{"formula": "amorphous InGaZnO4 with a low mass density of 5.53 g cm⁻³", "case": "In atom (with a share of the trapped electrons; neighbours O at 2.14, 2.21, 2.22 and 2.56 Å; nearest metal Ga at 2.65 Å; 1.84 Å from the defect) at an O vacancy (charge 0; the missing O was bonded to 2 In and 1 Ga; nearest metals Ga at 1.8 Å, In at 1.8 Å, In at 2.7 Å, Ga at 2.9 Å and Zn at 3.3 Å)", "xc": "r2SCAN", "remark": "not checked against measurements; a learned potential made the glass; with the core hole its sign may differ", "In 1s binding energy shift without final-state effects, relative to the In average in the defect-free film [eV]": 0.01, "initial-state indium 1s core-electron binding energy minus that of the same atom without the defect [eV]": 0.31}
{"formula": "a-InGaZnO (In:Ga:Zn = 4:2:3)", "case": "In atom (bonded to 6 O; to 5 O without the defect; 3.41 Å from the defect) at an O vacancy (charge 0; the missing O was bonded to 1 In, 1 Ga and 1 Zn; nearest metals Ga at 1.5 Å, Zn at 1.6 Å, In at 2.1 Å, In at 3.2 Å and In at 3.4 Å)", "xc": "r2SCAN", "remark": "not checked against measurements; a learned potential made the glass; with the core hole its sign may differ", "In 1s binding energy shift without final-state effects, relative to the In average in the defect-free film [eV]": 0.08, "initial-state indium 1s core-electron binding energy minus that of the same atom without the defect [eV]": 0.09}
{"formula": "amorphous In-Ga-Zn oxide (In:Ga:Zn = 2:1:3)", "case": "In atom (with a share of the trapped electrons; neighbours O at 2.08, 2.17, 2.21 and 2.29 Å; nearest metal In at 2.82 Å; 2.67 Å from the defect) at interstitial H (charge -1; as a hydroxyl; nearest metals Zn at 2.4 Å, Ga at 2.5 Å, In at 2.7 Å, In at 2.7 Å and In at 2.7 Å)", "xc": "r2SCAN", "remark": "not checked against measurements; a learned potential made the glass; metals trap two of the electrons, and in HSE06 such forms are almost never as stable as charge +1; includes a lasting rearrangement of the glass; without the cell's charged background, about 0.2 eV higher per unit of positive charge; with the core hole its sign may differ", "In 1s binding energy shift without final-state effects, relative to the In average in the defect-free film [eV]": 0.42, "initial-state indium 1s core-electron binding energy minus that of the same atom without the defect [eV]": 0.60}
{"formula": "a-InGaZnO (In:Ga:Zn = 4:1:1)", "case": "In atom (bonded to 6 O; 3.63 Å from the defect) at interstitial H (charge -1; as H on metal; nearest metals In at 1.9 Å, In at 2.2 Å, In at 2.5 Å, In at 2.6 Å and Zn at 3.2 Å)", "xc": "r2SCAN", "remark": "not checked against measurements; a learned potential made the glass; usually not the lowest form at this charge; includes a lasting rearrangement of the glass; without the cell's charged background, about 0.2 eV higher per unit of positive charge; with the core hole its sign may differ", "In 1s binding energy shift without final-state effects, relative to the In average in the defect-free film [eV]": -0.39, "initial-state indium 1s core-electron binding energy minus that of the same atom without the defect [eV]": -0.12}
{"formula": "a-InGaZnO (In:Ga:Zn = 5:1:6)", "case": "In atom (neighbours O at 2.06, 2.06, 2.14, 2.15 and 2.18 Å; nearest metal Zn at 3.18 Å; 2.43 Å from the defect) at interstitial H (charge +1; as a hydroxyl; nearest metals Zn at 2.3 Å, In at 2.4 Å, In at 2.5 Å, Zn at 2.6 Å and In at 3.0 Å)", "xc": "r2SCAN", "remark": "not checked against measurements; a learned potential made the glass; without the cell's charged background, about 0.2 eV higher per unit of positive charge; with the core hole its sign may differ", "In 1s binding energy shift without final-state effects, relative to the In average in the defect-free film [eV]": 0.08, "initial-state indium 1s core-electron binding energy minus that of the same atom without the defect [eV]": 0.43}
{"formula": "amorphous In-Ga-Zn oxide (In:Ga:Zn = 3:1:2)", "case": "In atom (bonded to 5 O; 3.77 Å from the defect) at an O vacancy holding one H (charge +1; as H on metal; the missing O was bonded to 3 In and 1 Zn; nearest metals Zn at 2.0 Å, In at 2.2 Å, In at 2.5 Å, In at 2.5 Å and In at 3.6 Å)", "xc": "r2SCAN", "remark": "not checked against measurements; a learned potential made the glass; without the cell's charged background, about 0.2 eV higher per unit of positive charge; with the core hole its sign may differ", "In 1s binding energy shift without final-state effects, relative to the In average in the defect-free film [eV]": 0.05, "initial-state indium 1s core-electron binding energy minus that of the same atom without the defect [eV]": 0.07}
{"formula": "a-InGaZnO (In:Ga:Zn = 3:2:1)", "case": "In atom (bonded to 6 O; 3.27 Å from the defect) at interstitial H (charge -1; as H on metal; nearest metals Ga at 1.8 Å, In at 2.0 Å, Zn at 2.4 Å, In at 2.5 Å and Ga at 2.8 Å)", "xc": "r2SCAN", "remark": "not checked against measurements; a learned potential made the glass; usually not the lowest form at this charge; includes a lasting rearrangement of the glass; without the cell's charged background, about 0.2 eV higher per unit of positive charge; with the core hole its sign may differ", "In 1s binding energy shift without final-state effects, relative to the In average in the defect-free film [eV]": 0.09, "initial-state indium 1s core-electron binding energy minus that of the same atom without the defect [eV]": -0.10}
{"formula": "amorphous indium gallium oxide with an atomic In:Ga ratio of 1:1", "case": "In atom (bonded to 6 O; 3.86 Å from the defect) at an O vacancy (charge 0; the missing O was bonded to 1 In and 2 Ga; nearest metals Ga at 1.4 Å, Ga at 1.6 Å, In at 2.6 Å, In at 3.8 Å and In at 3.9 Å)", "xc": "r2SCAN", "remark": "not checked against measurements; a learned potential made the glass; with the core hole its sign may differ", "In 1s binding energy shift without final-state effects, relative to the In average in the defect-free film [eV]": -0.20, "initial-state indium 1s core-electron binding energy minus that of the same atom without the defect [eV]": -0.06}
{"formula": "a-In2O3", "case": "In atom (bonded to 5 O and 1 H; to 6 O without the defect; 2.18 Å from the defect) at interstitial H (charge -1; as H on metal; nearest metals In at 1.8 Å, In at 2.0 Å, In at 2.2 Å, In at 3.0 Å and In at 3.4 Å)", "xc": "r2SCAN", "remark": "not checked against measurements; a learned potential made the glass; usually not the lowest form at this charge; includes a lasting rearrangement of the glass; without the cell's charged background, about 0.2 eV higher per unit of positive charge; with the core hole its sign may differ", "In 1s binding energy shift without final-state effects, relative to the In average in the defect-free film [eV]": -0.06, "initial-state indium 1s core-electron binding energy minus that of the same atom without the defect [eV]": 0.06}
{"formula": "a-InGaZnO (In:Ga:Zn = 3:1:1)", "case": "In atom (bonded to 5 O; 3.11 Å from the defect) at interstitial H (charge +1; as a hydroxyl; nearest metals Zn at 2.4 Å, In at 2.6 Å, Ga at 2.7 Å, In at 3.1 Å and In at 3.1 Å)", "xc": "r2SCAN", "remark": "not checked against measurements; a learned potential made the glass; without the cell's charged background, about 0.2 eV higher per unit of positive charge; with the core hole its sign may differ", "In 1s binding energy shift without final-state effects, relative to the In average in the defect-free film [eV]": 0.16, "initial-state indium 1s core-electron binding energy minus that of the same atom without the defect [eV]": 0.13}
{"formula": "amorphous indium zinc oxide with an atomic In:Zn ratio of 1:1", "case": "In atom (bonded to 6 O; 3.64 Å from the defect) at interstitial H (charge -1; as a hydroxyl; nearest metals Zn at 2.0 Å, In at 2.4 Å, In at 2.7 Å, In at 2.7 Å and In at 3.0 Å)", "xc": "r2SCAN", "remark": "not checked against measurements; a learned potential made the glass; metals trap two of the electrons, and in HSE06 such forms are almost never as stable as charge +1; without the cell's charged background, about 0.2 eV higher per unit of positive charge; with the core hole its sign may differ", "In 1s binding energy shift without final-state effects, relative to the In average in the defect-free film [eV]": 0.07, "initial-state indium 1s core-electron binding energy minus that of the same atom without the defect [eV]": 0.02}
{"formula": "amorphous In-Ga-Zn oxide (In:Ga:Zn = 2:1:1)", "case": "In atom (bonded to 5 O; 2.76 Å from the defect) at an O vacancy holding two H (charge +2; as one H on metal and a hydroxyl; the missing O was bonded to 3 In; nearest metals In at 1.9 Å, In at 2.1 Å, In at 2.3 Å, In at 3.1 Å and Ga at 3.3 Å)", "xc": "r2SCAN", "remark": "not checked against measurements; a learned potential made the glass; without the cell's charged background, about 0.2 eV higher per unit of positive charge; with the core hole its sign may differ", "In 1s binding energy shift without final-state effects, relative to the In average in the defect-free film [eV]": 0.04, "initial-state indium 1s core-electron binding energy minus that of the same atom without the defect [eV]": 0.30}
{"formula": "amorphous indium zinc oxide with an atomic In:Zn ratio of 2:1", "case": "In atom (bonded to 7 O; to 6 O without the defect; 3.93 Å from the defect) at an O vacancy holding two H (charge 0; as two H on metals; the missing O was bonded to 4 In; nearest metals In at 2.1 Å, In at 2.2 Å, In at 2.7 Å, In at 3.0 Å and In at 3.5 Å)", "xc": "r2SCAN", "remark": "not checked against measurements; a learned potential made the glass; the structure isn't a minimum in HSE06; with the core hole its sign may differ", "In 1s binding energy shift without final-state effects, relative to the In average in the defect-free film [eV]": -0.35, "initial-state indium 1s core-electron binding energy minus that of the same atom without the defect [eV]": -0.32}
{"formula": "amorphous indium gallium oxide with an atomic In:Ga ratio of 3:1", "case": "In atom (bonded to 4 O; to 5 O without the defect; 2.47 Å from the defect) at an O vacancy (charge +2; the missing O was bonded to 2 In and 1 Ga; nearest metals In at 2.5 Å, In at 2.6 Å, Ga at 2.9 Å, Ga at 3.1 Å and In at 3.5 Å)", "xc": "r2SCAN", "remark": "not checked against measurements; a learned potential made the glass; without the cell's charged background, about 0.2 eV higher per unit of positive charge; with the core hole its sign may differ", "In 1s binding energy shift without final-state effects, relative to the In average in the defect-free film [eV]": 0.62, "initial-state indium 1s core-electron binding energy minus that of the same atom without the defect [eV]": 0.24}
{"formula": "amorphous In-Ga-Zn oxide (In:Ga:Zn = 10:1:1)", "case": "In atom (bonded to 5 O; 3.89 Å from the defect) at an O vacancy holding one H (charge -1; as H on metal; the missing O was bonded to 3 In and 1 Zn; nearest metals In at 1.7 Å, In at 2.0 Å, In at 2.3 Å, In at 3.5 Å and In at 3.9 Å)", "xc": "r2SCAN", "remark": "not checked against measurements; a learned potential made the glass; it may ionize in a larger cell; metals trap two of the electrons, and in HSE06 such forms are almost never as stable as charge +1; without the cell's charged background, about 0.2 eV higher per unit of positive charge; with the core hole its sign may differ", "In 1s binding energy shift without final-state effects, relative to the In average in the defect-free film [eV]": -0.22, "initial-state indium 1s core-electron binding energy minus that of the same atom without the defect [eV]": 0.14}
{"formula": "amorphous In-Zn oxide (In:Zn = 5:1)", "case": "In atom (bonded to 6 O; 3.76 Å from the defect) at an O vacancy holding two H (charge +2; as one H on metal and a hydroxyl; the missing O was bonded to 4 In and 1 Zn; nearest metals Zn at 2.0 Å, In at 2.3 Å, In at 2.6 Å, In at 2.7 Å and In at 2.8 Å)", "xc": "r2SCAN", "remark": "not checked against measurements; a learned potential made the glass; without the cell's charged background, about 0.2 eV higher per unit of positive charge; with the core hole its sign may differ", "In 1s binding energy shift without final-state effects, relative to the In average in the defect-free film [eV]": 0.73, "initial-state indium 1s core-electron binding energy minus that of the same atom without the defect [eV]": 0.01}